Calculated properties

## trigonal ordered HfS1.5Se0.5 (P3m1), vanadium incorporated on the Hf sublattice (site 4 of 4), site fraction 1/12
r2SCAN+D3(BJ) results
remark: doubtful: the moment doesn't fit the electron count, so bands are partly filled on this k-mesh
total spin moment per cell: 1.268 Bohr magnetons
maximum local spin moment: 1.433 Bohr magnetons

## rhombohedral Al6 In1 Sb7 (R3m), neutral vacant Sb site (site 6 of 7), supercell size: 42 atoms
DD-PBE0 results
remark: doubtful
total spin moment per cell: 0.000 Bohr magnetons
maximum local spin moment: 0.000 Bohr magnetons

## rhombohedral BaMnO3 (barium manganite) (R3m), neutral vacant Mn site (site 3 of 3), supercell size: 30 atoms
optB88-vdW results
total spin moment per cell: 5 Bohr magnetons
maximum local spin moment: 2.471 Bohr magnetons

## triclinic Hf1 N1 Ti4 (P-1), Fe incorporated on the Ti sublattice (14-fold site), site fraction 1/24
HISS results
total spin moment per cell: 2.273 Bohr magnetons
maximum local spin moment: 2.910 Bohr magnetons

## rhombohedral Cr1 Cs1 Se2 (R-3m), P incorporated on the Se sublattice, site fraction 1/14
PBEsol results
total spin moment per cell: 20 Bohr magnetons
maximum local spin moment: 2.984 Bohr magnetons

## Sb2Se2Te (R-3m), Pd substituting for Sb, 1 in 14
rVV10 results
remark: doubtful
total spin moment per cell: 0.222 Bohr magnetons
maximum local spin moment: 0.067 Bohr magnetons

## wurtzite MgSe (P63mc), Hf substituting for Mg, 1 in 24
PBEsol+SOC results
remark: doubtful: the moment doesn't fit the electron count, so bands are partly filled on this k-mesh
total spin moment per cell: 1.702 Bohr magnetons
maximum local spin moment: 0.939 Bohr magnetons
maximum on-site orbital magnetic moment (absolute value): 0.303 Bohr magnetons

## monoclinic Cs2 H1 Pb1 Sb1 (P2_1/m), Sn incorporated on the Sb sublattice, site fraction 1/8
PBEsol results
total spin moment per cell: 1 Bohr magnetons
maximum local spin moment: 0.312 Bohr magnetons

## monoclinic Br4 F2 Os1 Rb2 (C2/m), vanadium incorporated on the Os sublattice, site fraction 1/4
r2SCAN+D3(BJ)-ATM results
total spin moment per cell: 7 Bohr magnetons
maximum local spin moment: 1.146 Bohr magnetons

## Al1 Cl1 S1, neutral antisite Cl on the S sublattice in a sheet, supercell size: 36 atoms
mBEEF results
remark: doubtful
total spin moment per cell: 0.500 Bohr magnetons
maximum local spin moment: 0.011 Bohr magnetons

## KH8N3 (C2221), C substituting for N (3-fold site), 1 in 18
OFR2 results
total spin moment per cell: 1 Bohr magnetons
maximum local spin moment: 0.492 Bohr magnetons

## monoclinic K1 La1 O6 Ti2 (C2/m), F incorporated on the O sublattice (4-fold site), site fraction 1/18
LDA results
total spin moment per cell: 0.967 Bohr magnetons
maximum local spin moment: 0.545 Bohr magnetons

## orthorhombic As1 P2 Rb2 (Fmmm), neutral vacant Rb site (8-fold site), supercell size: 50 atoms
MS-PBEl results
remark: doubtful: the moment doesn't fit the electron count, so bands are partly filled on this k-mesh
total spin moment per cell: 0.696 Bohr magnetons
maximum local spin moment: 0.022 Bohr magnetons

## orthorhombic potassium cyanide (Pmmn), S incorporated on the N sublattice, site fraction 1/8
r2SCAN results
total spin moment per cell: 1 Bohr magnetons
maximum local spin moment: 0.357 Bohr magnetons

## Cd2HgZn3S6 (P3m1), In substituting for Zn (site 1 of 3), 1 in 12
LDA results
remark: doubtful
total spin moment per cell: 0.326 Bohr magnetons
maximum local spin moment: 0.070 Bohr magnetons

## γ-gallium selenide, In incorporated on the Se sublattice (site 2 of 2), site fraction 1/14
r2SCAN+D3(BJ) results
total spin moment per cell: 1 Bohr magnetons
maximum local spin moment: 0.118 Bohr magnetons

## cubic Cl6 Re1 Tl2 (Fm-3m), Pb incorporated on the Tl sublattice, site fraction 1/8
LDA results
remark: not the ground state
total spin moment per cell: 11 Bohr magnetons
maximum local spin moment: 1.986 Bohr magnetons

## monoclinic Al1 Nb2 O8 Sc1 (Cm), neutral vacant Nb site (5-fold site), supercell size: 36 atoms
PBEsol results
remark: doubtful: the cell isn't fully relaxed
total spin moment per cell: 5 Bohr magnetons
maximum local spin moment: 1.424 Bohr magnetons

## rhombohedral Cd1 F6 Rh1 (R-3), neutral interstitial Rh, supercell size: 32 atoms
Hartree-Fock results
total spin moment per cell: 1 Bohr magnetons
maximum local spin moment: 0.991 Bohr magnetons

## hexagonal ordered Mg0.5Zn0.5O (P6_3mc), neutral vacant Zn site, supercell size: 32 atoms
PBEsol+SOC results
total spin moment per cell: 1.988 Bohr magnetons
maximum local spin moment: 0.389 Bohr magnetons
maximum on-site orbital magnetic moment (absolute value): 0.007 Bohr magnetons

## cubic Ag3 Nb1 S4 (P-43m), Cd incorporated on the Ag sublattice, site fraction 1/12
PBEsol results
remark: doubtful: the moment doesn't fit the electron count, so bands are partly filled on this k-mesh
total spin moment per cell: 0.502 Bohr magnetons
maximum local spin moment: 0.127 Bohr magnetons

## Tl2PdCl3Br (Amm2), Te substituting for Br, 1 in 4
mBEEF results
total spin moment per cell: 1 Bohr magnetons
maximum local spin moment: 0.398 Bohr magnetons

## CaTi2O4-type magnesium aluminate, Na incorporated on the Al sublattice, site fraction 1/12
r2SCAN results
total spin moment per cell: 2 Bohr magnetons
maximum local spin moment: 0.523 Bohr magnetons

## hexagonal Ir1 Ni5 (P-62m), neutral antisite Ni on the Ir sublattice, supercell size: 36 atoms
PBEsol results
remark: doubtful
total spin moment per cell: 23.68 Bohr magnetons